Formula  Symmetry  Functional  Remark  Result
Cu₄Sc₃Zn₂  C2/m  DFT-r2SCAN  -  elastic constant C11 121 GPa; elastic constant C12 87.4 GPa; elastic constant C13 81.9 GPa; elastic constant C22 173 GPa; elastic constant C23 75.1 GPa; elastic constant C33 122 GPa
ErK₂PrSe₄  P2/m  r2SCAN+rVV10  4f levels left out  distance to the convex hull 10 meV atom⁻¹; ρ 4.95 g cm⁻³
C12H10CuN4O4  P21/c  r2SCAN+rVV10  -  volume 9.7 Å^3/atom
L12 GaPt₃  Pm3̄m  DFT-r2SCAN  -  reflectance at 450 nm 68 %; reflectance at 550 nm 64 %; reflectance at 633 nm 63 %; reflectance at 650 nm 62 %
Fe₄Ni  Fmmm  DFT-r2SCAN  -  maximum ρλ over the transport axes 10.4 ×10⁻¹⁶ Ω m²; degree of spin polarization of the current 52 %
GaAmO3  P63/mmc  DFT-r2SCAN  -  ΔE to next VB (same spin) 0.00 eV
Ag₂Pd₃Sb₂  R3̄m  DFT-r2SCAN  -  Pd–Sb nearest-neighbor distance 2.66 Å; Pd–Ag nearest-neighbor distance 2.83 Å
SrNb2O3(PO4)2  R-3m  DFT-r2SCAN  -  avg. Bader charge (Sr) 1.73 e; avg. Bader charge (Nb) 2.98 e; avg. Bader charge (P) 3.89 e; avg. Bader charge (O) -1.41 e